DFT results

compound & space group & method & magnetic moment [μB/atom] \\
\hline
HfMnPt$_2$ & I4/mmm & HSE06 & 1.14 \\